DFT-r2SCAN predicts that Ni2RhPt (space group I4/mmm) has a mean atoms-in-molecules (AIM) charge on Ni of 0.32 e, a mean atoms-in-molecules (AIM) charge on Rh of -0.09 e and a mean atoms-in-molecules (AIM) charge on Pt of -0.56 e.
DFT-r2SCAN gives CoNi$_2$Pd (space group R3m, #160) a mean atoms-in-molecules (AIM) charge on Co of 0.15 e, a mean atoms-in-molecules (AIM) charge on Ni of 0.02 e and a mean atoms-in-molecules (AIM) charge on Pd of -0.20 e.
DFT-r2SCAN gives ZrNb$_2$Ge (space group Cmcm, #63) a mean atoms-in-molecules (AIM) charge on Zr of 1.35 e, a mean atoms-in-molecules (AIM) charge on Nb of 0.19 e and a mean atoms-in-molecules (AIM) charge on Ge of -1.72 e.
DFT-r2SCAN predicts that Nb$_4$CAs$_2$ (space group Pbam, #55) has a mean atoms-in-molecules (AIM) charge on Nb of 1.11 e, a mean atoms-in-molecules (AIM) charge on C of -1.89 e and a mean atoms-in-molecules (AIM) charge on As of -1.27 e.
DFT-r2SCAN gives TiRhCuGa (space group F-43m) a mean atoms-in-molecules (AIM) charge on Ti of 1.45 e, a mean atoms-in-molecules (AIM) charge on Rh of -1.28 e, a mean atoms-in-molecules (AIM) charge on Cu of -0.32 e and a mean atoms-in-molecules (AIM) charge on Ga of 0.15 e.
DFT-r2SCAN predicts that Y$_2$Pd$_3$PtGe$_4$ (space group P$\bar{4}$m2, #115) has a mean atoms-in-molecules (AIM) charge on Y of 1.80 e, a mean atoms-in-molecules (AIM) charge on Pd of -0.85 e, a mean atoms-in-molecules (AIM) charge on Pt of -1.07 e and a mean atoms-in-molecules (AIM) charge on Ge of 0.01 e.
DFT-r2SCAN predicts that VNi6Ga (space group P4/mmm) has a mean atoms-in-molecules (AIM) charge on V of 1.17 e, a mean atoms-in-molecules (AIM) charge on Ni of -0.27 e and a mean atoms-in-molecules (AIM) charge on Ga of 0.43 e.
DFT-r2SCAN gives Ca$_3$Cu$_2$In$_3$ (space group C2/m, #12) a mean atoms-in-molecules (AIM) charge on Ca of 1.34 e, a mean atoms-in-molecules (AIM) charge on Cu of -0.72 e and a mean atoms-in-molecules (AIM) charge on In of -0.86 e.
r2SCAN+rVV10 gives C$_7$H$_9$CuMo$_3$N$_5$O$_{10}$ (space group P2$_1$/m, #11) a mean atoms-in-molecules (AIM) charge on Cu of 1.29 e, a mean atoms-in-molecules (AIM) charge on Mo of 2.78 e, a mean atoms-in-molecules (AIM) charge on C of 0.50 e, a mean atoms-in-molecules (AIM) charge on O of -1.00 e, a mean atoms-in-molecules (AIM) charge on N of -0.91 e and a mean atoms-in-molecules (AIM) charge on H of 0.15 e.
DFT-r2SCAN predicts that La$_2$Ag$_3$Sn$_6$ (space group Cmcm, #63) has a mean atoms-in-molecules (AIM) charge on La of 1.48 e, a mean atoms-in-molecules (AIM) charge on Ag of -0.49 e and a mean atoms-in-molecules (AIM) charge on Sn of -0.25 e.
r2SCAN+rVV10 predicts that NaCuIn$_2$Se$_4$ (space group I$\bar{4}$, #82) has a mean atoms-in-molecules (AIM) charge on Na of 0.83 e, a mean atoms-in-molecules (AIM) charge on Cu of 0.44 e, a mean atoms-in-molecules (AIM) charge on In of 1.12 e and a mean atoms-in-molecules (AIM) charge on Se of -0.88 e.
DFT-r2SCAN gives Er5Rh4Ge10 (space group P4/mbm) a mean atoms-in-molecules (AIM) charge on Er of 1.63 e, a mean atoms-in-molecules (AIM) charge on Rh of -1.01 e and a mean atoms-in-molecules (AIM) charge on Ge of -0.41 e.
DFT-r2SCAN gives MnIr$_2$ (space group Pnma, #62) a mean atoms-in-molecules (AIM) charge on Mn of 0.88 e and a mean atoms-in-molecules (AIM) charge on Ir of -0.44 e.
DFT-r2SCAN gives Ni$_6$AsTe$_2$ (space group I4mm, #107) a mean atoms-in-molecules (AIM) charge on Ni of 0.06 e, a mean atoms-in-molecules (AIM) charge on As of -0.20 e and a mean atoms-in-molecules (AIM) charge on Te of -0.08 e.
r2SCAN+U predicts that Ba$_2$Cu$_2$AmNbO$_8$ (space group P4/mmm, #123) has a mean atoms-in-molecules (AIM) charge on Ba of 1.59 e, a mean atoms-in-molecules (AIM) charge on Cu of 1.06 e, a mean atoms-in-molecules (AIM) charge on Am of 2.11 e, a mean atoms-in-molecules (AIM) charge on Nb of 2.86 e and a mean atoms-in-molecules (AIM) charge on O of -1.29 e.
r2SCAN+rVV10 predicts that CsCeTeSe (space group P$\bar{3}$m1, #164) has a mean atoms-in-molecules (AIM) charge on Cs of 0.76 e, a mean atoms-in-molecules (AIM) charge on Ce of 1.77 e, a mean atoms-in-molecules (AIM) charge on Te of -1.23 e and a mean atoms-in-molecules (AIM) charge on Se of -1.30 e.